DFT results

r²SCAN predicts that HfLiNO [I41md] has a modulus of rigidity of 102 GPa and a Young modulus of 251 GPa.